formula  symmetry  system  method  remark  result
RuCoNiGe6  Imm2  -  PBE  -  density of states within about 0.2 eV of the Fermi level 0.437 states/eV per atom
Sb2 Te3  R$\bar{3}$m  +2% biaxial strain parallel to (0001)  optB88-vdW  -  lowest optical phonon at the zone centre (negative if imaginary) 19.84 cm⁻¹
Sr2TiCoO6  P4/mmm  -  PBEsol  -  lattice constant a 5.374 Å; lattice constant c 3.857 Å; density 5.636 g/cm³; mean distance to the nearest neighbour 2.048 Å; shortest distance from Sr to its first shell of neighbours 2.687 Å; longest distance from Sr to its first shell of neighbours 2.708 Å
Pb2HfTiO6  P4/mmm  -  PBE  doubtful  hole mass (harmonic mean over directions) 0.447 m_e